Calculated properties

PBE predicts that Nd3HgN (Pm-3m, #221) has an atomic volume of 25.2 Å³ per atom. r2SCAN gives Ra2MgUO6 (R-3m, #166) an atomic volume of 16.0 Å³ per atom. r2SCAN gives La5MgPdSi3 (Imm2, #44) an atomic volume of 26.9 Å³ per atom. r2SCAN+rVV10 gives ordered Sn0.5Ge0.5S (Pmc2_1, #26) an atomic volume of 22.7 Å³ per atom. r2SCAN gives KRh6Ge4 (P-6m2, #187) an atomic volume of 15.7 Å³ per atom. PBE gives NaIr3O4 (Pm-3n) an atomic volume of 11.6 Å³ per atom. r2SCAN predicts that TaNS (P4/nmm, #129) has an atomic volume of 12.8 Å³ per atom. r2SCAN gives NaFe2TiO6 (C2, #5) an atomic volume of 12.5 Å³ per atom. r2SCAN+rVV10 gives Zr2BCl2 (P-3m1, #164) an atomic volume of 19.2 Å³ per atom. PBE predicts that CsB2F7 (P-42_1m, #113) has an atomic volume of 18.2 Å³ per atom. r2SCAN predicts that CrCl (I-4m2, #119) has an atomic volume of 21.3 Å³ per atom. r2SCAN predicts that NaPtAs (Pnma, #62) has an atomic volume of 18.3 Å³ per atom.